DFT results

[RPBE on rescaled r2SCAN geometries] CoSi2 (space group Fm-3m), free-standing 1.24 nm thick (100) film, 9 atomic layers, both faces Si-terminated, with 7.1 F atoms/nm² adsorbed in an ordered layer on the top face, 300 K, current along [001] (remark: not checked against measurements): ballistic conductance per unit width = 12.3 G₀/nm, area-normalized ballistic conductance = 0.758 ×10¹⁵ S/m², area-normalized ballistic conductance relative to bulk = 0.962, conductivity normalised by its bulk value at the same constant τ = 0.729, fraction of the adsorbate-free film's ballistic conductance along the same lattice direction = 0.827
[r2SCAN] TaN (space group P-6m2), free-standing 2.16 nm thick (0001) film, 15 atomic layers, both faces Ta-terminated, 300 K, current along [1-100] (remark: not checked against measurements; magnetic here, unlike the bulk, perhaps spuriously; functionals differ widely on its moments; another spin state competes): G_ball/W (ΔEF = -0.2 eV) = 10.4 G₀/nm, G_ball/W (ΔEF = -0.1 eV) = 8.49 G₀/nm, G_ball/W (ΔEF = +0.1 eV) = 5.89 G₀/nm, G_ball/W (ΔEF = +0.2 eV) = 5.32 G₀/nm
[PBEsol on rescaled r2SCAN geometries] ruthenium (Ru) (space group P63/mmc), unsupported 0.64-nm-thick nanosheet with (0001) faces, made, thickness: 3 atomic layers, top-side adsorbate: ordered H at 7.9 atoms/nm², temperature: 300 K, transport direction: [11-20] (remark: not checked against measurements): G_ball/W (ΔEF = -0.2 eV) = 10.7 G₀/nm, G_ball/W (ΔEF = -0.1 eV) = 11.3 G₀/nm, G_ball/W (ΔEF = +0.1 eV) = 12.2 G₀/nm, G_ball/W (ΔEF = +0.2 eV) = 12.8 G₀/nm
[PBEsol on rescaled r2SCAN geometries] ruthenium monosilicide (RuSi) (space group Pm-3m), unsupported 0.41-nm-thick nanosheet with (110) faces, made, thickness 2 ML, temperature 300 K, current direction [1-10] (remark: not checked against measurements): ballistic conductance per unit width = 5.43 G₀/nm, area-normalized ballistic conductance = 1.02 ×10¹⁵ S/m², area-normalized ballistic conductance relative to bulk = 2.26, conductivity normalised by its bulk value at the same constant τ = 1.10
[PBEsol + non-self-consistent spin-orbit coupling on rescaled r2SCAN geometries] ruthenium aluminide (RuAl) (space group Pm-3m), unsupported 0.63-nm-thick nanosheet with (110) faces, made, thickness 3 ML, temperature 300 K, current direction [1-10] (remark: not checked against measurements): G_ball/W (ΔEF = -0.2 eV) = 7.15 G₀/nm, G_ball/W (ΔEF = -0.1 eV) = 6.96 G₀/nm, G_ball/W (ΔEF = +0.1 eV) = 6.61 G₀/nm, G_ball/W (ΔEF = +0.2 eV) = 6.45 G₀/nm
[PBEsol on rescaled r2SCAN geometries] scandium trialuminide (Al3Sc) (space group Pm-3m), unsupported 1.18-nm-thick nanosheet with (111) faces, made, thickness: 5 atomic layers, top-side adsorbate: ordered Cl at 3.5 atoms/nm², temperature: 300 K, transport direction: [1-21] (remark: not checked against measurements): G_ball/W (ΔEF = -0.2 eV) = 5.48 G₀/nm, G_ball/W (ΔEF = -0.1 eV) = 4.07 G₀/nm, G_ball/W (ΔEF = +0.1 eV) = 4.41 G₀/nm, G_ball/W (ΔEF = +0.2 eV) = 4.91 G₀/nm
[RPBE on rescaled r2SCAN geometries] nickel disilicide (NiSi2) (space group Fm-3m), unsupported 0.62-nm-thick nanosheet with (111) faces, made, 6 atomic layers thick, terminated on each side by Si 0.78 Å above the next Ni plane before relaxation, ordered top-side Cl adsorption at 8×10¹⁴ atoms/cm², [10-1] transport at 300 K (remark: not checked against measurements): ballistic conductance per unit width = 5.43 G₀/nm, area-normalized ballistic conductance = 0.666 ×10¹⁵ S/m², area-normalized ballistic conductance relative to bulk = 1.12, conductivity normalised by its bulk value at the same constant τ = 0.985
[r2SCAN] tantalum phosphide (TaP) (space group I41md), unsupported 0.43-nm-thick nanosheet with (112) faces, made, 4-atomic-layer slab, asymmetrically terminated, topmost layer Ta, 300 K, J ∥ [1-10] (remark: not checked against measurements; gapped, so only thermal carriers conduct and the value is very unsure): ballistic conductance per unit width = 0.127 G₀/nm, area-normalized ballistic conductance = 0.0226 ×10¹⁵ S/m², area-normalized ballistic conductance relative to bulk = 0.418, conductivity normalised by its bulk value at the same constant τ = 0.156
[PBEsol + non-self-consistent spin-orbit coupling on rescaled r2SCAN geometries] iridium (Ir) (space group Fm-3m), unsupported 3.11-nm-thick nanosheet with (111) faces, made, thickness 14 ML, temperature 300 K, current direction [10-1] (remark: not checked against measurements): G_ball/W (ΔEF = -0.2 eV) = 66.8 G₀/nm, G_ball/W (ΔEF = -0.1 eV) = 66.7 G₀/nm, G_ball/W (ΔEF = +0.1 eV) = 65.8 G₀/nm, G_ball/W (ΔEF = +0.2 eV) = 66.2 G₀/nm
[RPBE on rescaled r2SCAN geometries] titanium trialuminide (Al3Ti) (space group I4/mmm), unsupported 1.07-nm-thick nanosheet with (001) faces, made, D022 structure, 5 atomic layers, both faces Al-terminated, 300 K, current along [110] (remark: not checked against measurements): ballistic conductance per unit width = 5.62 G₀/nm, area-normalized ballistic conductance = 0.402 ×10¹⁵ S/m², area-normalized ballistic conductance relative to bulk = 0.839, conductivity normalised by its bulk value at the same constant τ = 0.569
[PBEsol on rescaled r2SCAN geometries] WSi2 (space group I4/mmm), free-standing 0.45 nm thick (110) film, 2 atomic layers, 300 K, current along [1-1-1] (remark: not checked against measurements): G_ball/W (ΔEF = -0.2 eV) = 5.50 G₀/nm, G_ball/W (ΔEF = -0.1 eV) = 4.75 G₀/nm, G_ball/W (ΔEF = +0.1 eV) = 5.36 G₀/nm, G_ball/W (ΔEF = +0.2 eV) = 5.14 G₀/nm
[PBEsol + non-self-consistent spin-orbit coupling on rescaled r2SCAN geometries] RhAl (space group Pm-3m), free-standing 0.84 nm thick (110) film, 4 atomic layers, 300 K, current along [1-10] (remark: not checked against measurements): ballistic conductance per unit width = 4.26 G₀/nm, area-normalized ballistic conductance = 0.393 ×10¹⁵ S/m², area-normalized ballistic conductance relative to bulk = 0.932, conductivity normalised by its bulk value at the same constant τ = 0.754
[RPBE on rescaled r2SCAN geometries] MoP (space group P-6m2), free-standing 0.84 nm thick (10-10) film, 6 atomic layers, unlike faces with the top one P-terminated, with 9.7 N atoms/nm² adsorbed in an ordered layer on the top face, 300 K, current along [0001] (remark: not checked against measurements): ballistic conductance per unit width = 6.53 G₀/nm, area-normalized ballistic conductance = 0.598 ×10¹⁵ S/m², area-normalized ballistic conductance relative to bulk = 0.811, conductivity normalised by its bulk value at the same constant τ = 0.901, fraction of the adsorbate-free film's ballistic conductance along the same lattice direction = 0.791
[PBEsol on rescaled r2SCAN geometries] copper (Cu) (space group Fm-3m), unsupported 1.77-nm-thick nanosheet with (110) faces, made, thickness 14 ML, temperature 300 K, current direction [001] (remark: not checked against measurements): ballistic conductance per unit width = 22.2 G₀/nm, area-normalized ballistic conductance = 0.974 ×10¹⁵ S/m², area-normalized ballistic conductance relative to bulk = 0.871, conductivity normalised by its bulk value at the same constant τ = 0.785
[PBEsol on rescaled r2SCAN geometries] copper dialuminide (CuAl2) (space group I4/mcm), unsupported 2.9-nm-thick nanosheet with (100) faces, made, 29 atomic planes thick, aluminum outermost on each side, initially 1.09 Å from the aluminum plane beneath, conduction along [001] at 300 K (remark: not checked against measurements): G_ball/W (ΔEF = -0.2 eV) = 34.2 G₀/nm, G_ball/W (ΔEF = -0.1 eV) = 35.2 G₀/nm, G_ball/W (ΔEF = +0.1 eV) = 33.4 G₀/nm, G_ball/W (ΔEF = +0.2 eV) = 33.2 G₀/nm
[RPBE on rescaled r2SCAN geometries] rhodium (Rh) (space group Fm-3m), unsupported 0.66-nm-thick nanosheet with (111) faces, made, thickness: 3 atomic layers, top-side adsorbate: ordered N at 8 atoms/nm², temperature: 300 K, transport direction: [10-1] (remark: not checked against measurements; functionals differ widely on its moments): G_ball/W (ΔEF = -0.2 eV) = 12.4 G₀/nm, G_ball/W (ΔEF = -0.1 eV) = 11.8 G₀/nm, G_ball/W (ΔEF = +0.1 eV) = 10.5 G₀/nm, G_ball/W (ΔEF = +0.2 eV) = 11.0 G₀/nm
[PBEsol on rescaled r2SCAN geometries] NiAl (space group Pm-3m), free-standing 1.21 nm thick (110) film, 6 atomic layers, with 8.6 O atoms/nm² adsorbed in an ordered layer on the top face, 300 K, current along [001] (remark: not checked against measurements): ballistic conductance per unit width = 11.6 G₀/nm, area-normalized ballistic conductance = 0.743 ×10¹⁵ S/m², area-normalized ballistic conductance relative to bulk = 0.746, conductivity normalised by its bulk value at the same constant τ = 0.549, fraction of the adsorbate-free film's ballistic conductance along the same lattice direction = 0.742
[PBEsol] CoAl (space group Pm-3m), free-standing 0.8 nm thick (110) film, 4 atomic layers, with 8.9 F atoms/nm² adsorbed in an ordered layer on the top face, 300 K, current along [1-10] (remark: not checked against measurements): G_ball/W (ΔEF = -0.2 eV) = 5.76 G₀/nm, G_ball/W (ΔEF = -0.1 eV) = 5.00 G₀/nm, G_ball/W (ΔEF = +0.1 eV) = 3.62 G₀/nm, G_ball/W (ΔEF = +0.2 eV) = 3.03 G₀/nm
[RPBE on rescaled r2SCAN geometries] tantalum (Ta) (space group Im-3m), unsupported 3.98-nm-thick nanosheet with (110) faces, made, thickness 17 ML, temperature 300 K, current direction [001] (remark: not checked against measurements): G_ball/W (ΔEF = -0.2 eV) = 92.4 G₀/nm, G_ball/W (ΔEF = -0.1 eV) = 90.1 G₀/nm, G_ball/W (ΔEF = +0.1 eV) = 80.5 G₀/nm, G_ball/W (ΔEF = +0.2 eV) = 74.9 G₀/nm
[PBEsol on rescaled r2SCAN geometries] NiSi (space group Pnma), free-standing 0.67 nm thick (010) film, 4 atomic layers, with 3.5 F atoms/nm² adsorbed in an ordered layer on the top face, 300 K, current along [001] (remark: not checked against measurements): G_ball/W (ΔEF = -0.2 eV) = 3.18 G₀/nm, G_ball/W (ΔEF = -0.1 eV) = 2.89 G₀/nm, G_ball/W (ΔEF = +0.1 eV) = 3.16 G₀/nm, G_ball/W (ΔEF = +0.2 eV) = 3.79 G₀/nm
[PBEsol + non-self-consistent spin-orbit coupling on rescaled r2SCAN geometries] AlPt (space group P213), unsupported 2.19-nm-thick nanosheet with (100) faces, made, 18 atomic planes, Al/Pt-terminated top and bottom, each cut 0.92 Å above the next Al/Pt plane, 300 K, J ∥ higher-σ in-plane <100> axis (remark: not checked against measurements): G_ball/W (ΔEF = -0.2 eV) = 6.86 G₀/nm, G_ball/W (ΔEF = -0.1 eV) = 5.76 G₀/nm, G_ball/W (ΔEF = +0.1 eV) = 5.29 G₀/nm, G_ball/W (ΔEF = +0.2 eV) = 6.21 G₀/nm
[PBEsol on rescaled r2SCAN geometries] gold (Au) (space group Fm-3m), unsupported 3.06-nm-thick nanosheet with (110) faces, made, thickness 21 ML, temperature 300 K, current direction [001] (remark: not checked against measurements): G_ball/W (ΔEF = -0.2 eV) = 29.4 G₀/nm, G_ball/W (ΔEF = -0.1 eV) = 30.1 G₀/nm, G_ball/W (ΔEF = +0.1 eV) = 31.2 G₀/nm, G_ball/W (ΔEF = +0.2 eV) = 30.9 G₀/nm
[r2SCAN] tantalum arsenide (TaAs) (space group I41md), unsupported 1.8-nm-thick nanosheet with (112) faces, made, 16-atomic-layer slab, asymmetrically terminated, topmost layer Ta, 300 K, J ∥ [1-10] (remark: not checked against measurements; magnetic here, unlike the bulk, perhaps spuriously; functionals differ widely on its moments; very sensitive to the Fermi level): ballistic conductance per unit width = 1.58 G₀/nm, area-normalized ballistic conductance = 0.0679 ×10¹⁵ S/m², area-normalized ballistic conductance relative to bulk = 1.55, conductivity normalised by its bulk value at the same constant τ = 0.465, percentage of ballistic conductance carried by majority-spin electrons = 58 %
[r2SCAN] TiSi2 (space group Fddd), free-standing 0.21 nm thick (001) film, with a the shortest axis and c the longest, 1 atomic layer, 300 K, current along [1-10] (remark: not checked against measurements; magnetic here, unlike the bulk, perhaps spuriously): ballistic conductance per unit width = 2.51 G₀/nm, area-normalized ballistic conductance = 0.911 ×10¹⁵ S/m², area-normalized ballistic conductance relative to bulk = 1.46, conductivity normalised by its bulk value at the same constant τ = 1.53, percentage of ballistic conductance carried by majority-spin electrons = 23 %
[RPBE on rescaled r2SCAN geometries] molybdenum (Mo) (space group Im-3m), unsupported 0.67-nm-thick nanosheet with (110) faces, made, thickness: 3 atomic layers, top-side adsorbate: ordered F at 7.1 atoms/nm², temperature: 300 K, transport direction: [001] (remark: not checked against measurements): ballistic conductance per unit width = 9.17 G₀/nm, area-normalized ballistic conductance = 1.06 ×10¹⁵ S/m², area-normalized ballistic conductance relative to bulk = 0.847, conductivity normalised by its bulk value at the same constant τ = 0.656, fraction of the adsorbate-free film's ballistic conductance along the same lattice direction = 0.706
[r2SCAN] molybdenum disilicide (MoSi2) (space group I4/mmm), unsupported 0.78-nm-thick nanosheet with (001) faces, made, 6 atomic layers thick, terminated on each side by Si 1.29 Å above the next Mo plane before relaxation, ordered top-side Cl adsorption at 9.7×10¹⁴ atoms/cm², [110] transport at 300 K (remark: not checked against measurements; the adsorbed atoms are so close that they probably repel and overlap): ballistic conductance per unit width = 5.15 G₀/nm, area-normalized ballistic conductance = 0.511 ×10¹⁵ S/m², area-normalized ballistic conductance relative to bulk = 4.54, conductivity normalised by its bulk value at the same constant τ = 3.19
[RPBE on rescaled r2SCAN geometries] silver (Ag) (space group Fm-3m), unsupported 1.85-nm-thick nanosheet with (100) faces, made, thickness 9 ML, temperature 300 K, current direction [011] (remark: not checked against measurements): ballistic conductance per unit width = 20.2 G₀/nm, area-normalized ballistic conductance = 0.827 ×10¹⁵ S/m², area-normalized ballistic conductance relative to bulk = 0.954, conductivity normalised by its bulk value at the same constant τ = 0.881
[PBEsol on rescaled r2SCAN geometries] TiSi (space group Pnma), free-standing 0.91 nm thick (010) film, 5 atomic layers, 300 K, current along [100] (remark: not checked against measurements; very sensitive to the Fermi level): G_ball/W (ΔEF = -0.2 eV) = 3.46 G₀/nm, G_ball/W (ΔEF = -0.1 eV) = 2.86 G₀/nm, G_ball/W (ΔEF = +0.1 eV) = 3.39 G₀/nm, G_ball/W (ΔEF = +0.2 eV) = 4.55 G₀/nm
[RPBE on rescaled r2SCAN geometries] tungsten carbide (WC) (space group P-6m2), unsupported 1.17-nm-thick nanosheet with (11-20) faces, made, thickness 8 ML, temperature 300 K, current direction [1-100] (remark: not checked against measurements; functionals differ widely on its moments): ballistic conductance per unit width = 4.44 G₀/nm, area-normalized ballistic conductance = 0.293 ×10¹⁵ S/m², area-normalized ballistic conductance relative to bulk = 1.07, conductivity normalised by its bulk value at the same constant τ = 0.734, percentage of ballistic conductance carried by majority-spin electrons = 56 %
[PBEsol on rescaled r2SCAN geometries] niobium (Nb) (space group Im-3m), unsupported 1.83-nm-thick nanosheet with (100) faces, made, thickness 11 ML, temperature 300 K, current direction [011] (remark: not checked against measurements): G_ball/W (ΔEF = -0.2 eV) = 34.3 G₀/nm, G_ball/W (ΔEF = -0.1 eV) = 31.8 G₀/nm, G_ball/W (ΔEF = +0.1 eV) = 22.9 G₀/nm, G_ball/W (ΔEF = +0.2 eV) = 21.2 G₀/nm
[r2SCAN] cobalt monosilicide (CoSi) (space group P213), unsupported 0.22-nm-thick nanosheet with (100) faces, made, 4 atomic planes, Co/Si-terminated top and bottom, each cut 0.87 Å above the next Co/Si plane, 300 K, J ∥ higher-σ in-plane <100> axis (remark: not checked against measurements; the relaxation wasn't fully converged; magnetic here, unlike the bulk, perhaps spuriously; functionals differ widely on its moments): G_ball/W (ΔEF = -0.2 eV) = 3.02 G₀/nm, G_ball/W (ΔEF = -0.1 eV) = 3.55 G₀/nm, G_ball/W (ΔEF = +0.1 eV) = 4.30 G₀/nm, G_ball/W (ΔEF = +0.2 eV) = 4.37 G₀/nm
[PBEsol + non-self-consistent spin-orbit coupling on rescaled r2SCAN geometries] zirconium nitride (ZrN) (space group Fm-3m), unsupported 0.46-nm-thick nanosheet with (100) faces, made, thickness 2 ML, temperature 300 K, current direction [001] (remark: not checked against measurements): G_ball/W (ΔEF = -0.2 eV) = 6.33 G₀/nm, G_ball/W (ΔEF = -0.1 eV) = 6.97 G₀/nm, G_ball/W (ΔEF = +0.1 eV) = 7.77 G₀/nm, G_ball/W (ΔEF = +0.2 eV) = 7.98 G₀/nm